The (0001) facet of hexagonal UPt₃ (5.0 Å film) was studied in mBEEF (remark: doubtful: it includes the strain energy of another functional's geometry), where its surface energy equals 1.28 J/m2.

The (001) facet of Nb₂Sn₃ (space group No. 64) (14.2 Å film) was studied in DFT-r2SCAN, where its mean distance to the nearest neighbour equals 2.811 Å, its distance between the film's outermost nuclei equals 13.88 Å and its shortest distance between two atoms equals 2.590 Å.

Within mTASK, a two-dimensional (2D) nanosheet of BiScTe₃ (space group No. 160) (2 layers) (remark: doubtful) is found to have an ionization energy of 5.32 eV.

Within DFT-PBEsol, a (100)-oriented film of RuRh₈ (about 8 Å thick ({110} on the underlying cubic axes), with Au for the outermost Rh) is found to have a work function of 5.26 eV.